r2SCAN run on CaBi6O4(AsO4)4 (P-1) finished: mean Bader basin volume (Ca) = 12.1 Å³, mean Bader basin volume (Bi) = 18.6 Å³, mean Bader basin volume (As) = 7.7 Å³, mean Bader basin volume (O) = 14.7 Å³
r2SCAN run on MoMn5Co6 (Immm) finished: mean Bader basin volume (Mo) = 13.8 Å³, mean Bader basin volume (Mn) = 10.9 Å³, mean Bader basin volume (Co) = 12.6 Å³
r2SCAN run on Hf (P63/mmc) finished: mean Bader basin volume (Hf) = 22.4 Å³
r2SCAN run on CuZnSe2 (Pmn2_1) finished: mean Bader basin volume (Cu) = 14.4 Å³, mean Bader basin volume (Zn) = 14.5 Å³, mean Bader basin volume (Se) = 28.4 Å³
r²SCAN+rVV10 run on C31H16BF13N2 (P1) finished: mean Bader basin volume (C) = 9.4 Å³, mean Bader basin volume (H) = 6.3 Å³, mean Bader basin volume (B) = 1.2 Å³, mean Bader basin volume (N) = 12.3 Å³, mean Bader basin volume (F) = 15.5 Å³
r²SCAN+rVV10 run on Tl2PbHfCl8 (P2/m) finished: mean Bader basin volume (Tl) = 32.5 Å³, mean Bader basin volume (Pb) = 25.2 Å³, mean Bader basin volume (Hf) = 11.5 Å³, mean Bader basin volume (Cl) = 32.9 Å³
r2SCAN run on Y4Ge5Si2 (P2/m) finished: mean Bader basin volume (Y) = 16.1 Å³, mean Bader basin volume (Ge) = 24.4 Å³, mean Bader basin volume (Si) = 21.6 Å³
r²SCAN+rVV10 run on Rb3TlW2S8 (P-3m1) finished: mean Bader basin volume (Rb) = 30.5 Å³, mean Bader basin volume (Tl) = 28.6 Å³, mean Bader basin volume (W) = 15.3 Å³, mean Bader basin volume (S) = 36.0 Å³
r2SCAN run on Ba3Zn5In2O11 (F-43m) finished: mean Bader basin volume (Ba) = 23.8 Å³, mean Bader basin volume (Zn) = 10.3 Å³, mean Bader basin volume (In) = 11.6 Å³, mean Bader basin volume (O) = 13.8 Å³
r²SCAN+rVV10 run on LaSe3 (Cmcm) finished: mean Bader basin volume (La) = 20.1 Å³, mean Bader basin volume (Se) = 27.2 Å³
r2SCAN run on La2NiRuB2N2 (P-4m2) finished: mean Bader basin volume (La) = 18.8 Å³, mean Bader basin volume (Ni) = 12.1 Å³, mean Bader basin volume (Ru) = 16.2 Å³, mean Bader basin volume (B) = 6.3 Å³, mean Bader basin volume (N) = 14.6 Å³
r²SCAN+rVV10 run on Sr2AsI (R-3m) finished: mean Bader basin volume (Sr) = 21.1 Å³, mean Bader basin volume (As) = 46.6 Å³, mean Bader basin volume (I) = 52.9 Å³
r²SCAN+rVV10 run on NaBaNbS4 (P21/c) finished: mean Bader basin volume (Na) = 10.1 Å³, mean Bader basin volume (Ba) = 26.4 Å³, mean Bader basin volume (Nb) = 14.1 Å³, mean Bader basin volume (S) = 33.4 Å³
r²SCAN+U run on Ca9Y3Co4O24 (P1) finished: mean Bader basin volume (Ca) = 11.4 Å³, mean Bader basin volume (Y) = 12.3 Å³, mean Bader basin volume (Co) = 6.4 Å³, mean Bader basin volume (O) = 13.9 Å³
r2SCAN run on AuSn2 (I4/mcm) finished: mean Bader basin volume (Au) = 23.9 Å³, mean Bader basin volume (Sn) = 24.0 Å³
r2SCAN run on Mg2AgAl (Cmcm) finished: mean Bader basin volume (Mg) = 7.1 Å³, mean Bader basin volume (Ag) = 37.5 Å³, mean Bader basin volume (Al) = 23.8 Å³
r2SCAN run on Ti5Pt6Al (Cmmm) finished: mean Bader basin volume (Ti) = 9.7 Å³, mean Bader basin volume (Pt) = 21.2 Å³, mean Bader basin volume (Al) = 7.0 Å³
r2SCAN run on CaNi4Zn (P-6m2) finished: mean Bader basin volume (Ca) = 12.5 Å³, mean Bader basin volume (Ni) = 14.4 Å³, mean Bader basin volume (Zn) = 13.2 Å³
r2SCAN run on FrSr2AtO6 (R3) finished: mean Bader basin volume (Fr) = 37.5 Å³, mean Bader basin volume (Sr) = 18.1 Å³, mean Bader basin volume (At) = 11.7 Å³, mean Bader basin volume (O) = 17.5 Å³
r2SCAN run on Y8As4S3 (C2/m) finished: mean Bader basin volume (Y) = 18.3 Å³, mean Bader basin volume (As) = 32.9 Å³, mean Bader basin volume (S) = 28.7 Å³
r2SCAN run on FeNb2Se4 (C2/m) finished: mean Bader basin volume (Fe) = 11.7 Å³, mean Bader basin volume (Nb) = 14.2 Å³, mean Bader basin volume (Se) = 24.5 Å³
r2SCAN run on Na2PdRh2Se6 (C2/m) finished: mean Bader basin volume (Na) = 10.0 Å³, mean Bader basin volume (Pd) = 15.7 Å³, mean Bader basin volume (Rh) = 15.6 Å³, mean Bader basin volume (Se) = 29.5 Å³
r2SCAN run on MnCo2ZnN (P4/mmm) finished: mean Bader basin volume (Mn) = 10.3 Å³, mean Bader basin volume (Co) = 11.2 Å³, mean Bader basin volume (Zn) = 13.6 Å³, mean Bader basin volume (N) = 8.2 Å³
r2SCAN run on Hf3ZrN2 (P-3m1) finished: mean Bader basin volume (Hf) = 17.4 Å³, mean Bader basin volume (Zr) = 15.7 Å³, mean Bader basin volume (N) = 12.1 Å³
r2SCAN run on Y2CuAl8 (P4/mmm) finished: mean Bader basin volume (Y) = 15.5 Å³, mean Bader basin volume (Cu) = 24.8 Å³, mean Bader basin volume (Al) = 18.1 Å³
r²SCAN+rVV10 run on CsK3H4 (I4/mmm) finished: mean Bader basin volume (Cs) = 40.4 Å³, mean Bader basin volume (K) = 24.7 Å³, mean Bader basin volume (H) = 21.1 Å³
r²SCAN+rVV10 run on Na2Ge2Se5 (Pna2_1) finished: mean Bader basin volume (Na) = 10.3 Å³, mean Bader basin volume (Ge) = 15.6 Å³, mean Bader basin volume (Se) = 37.0 Å³
r2SCAN run on GaSnF4 (C2/m) finished: mean Bader basin volume (Ga) = 12.5 Å³, mean Bader basin volume (Sn) = 21.9 Å³, mean Bader basin volume (F) = 14.8 Å³
r2SCAN run on PbCrPaO6 (P312) finished: mean Bader basin volume (Pb) = 13.6 Å³, mean Bader basin volume (Cr) = 7.7 Å³, mean Bader basin volume (Pa) = 16.0 Å³, mean Bader basin volume (O) = 13.2 Å³
r²SCAN+rVV10 run on GaBi (P4/nmm) finished: mean Bader basin volume (Ga) = 21.1 Å³, mean Bader basin volume (Bi) = 34.3 Å³
r2SCAN run on Sc5Ru2 (C2/c) finished: mean Bader basin volume (Sc) = 14.1 Å³, mean Bader basin volume (Ru) = 37.5 Å³
r2SCAN run on SrCuGaGe2 (I-4m2) finished: mean Bader basin volume (Sr) = 18.6 Å³, mean Bader basin volume (Cu) = 16.5 Å³, mean Bader basin volume (Ga) = 17.9 Å³, mean Bader basin volume (Ge) = 23.0 Å³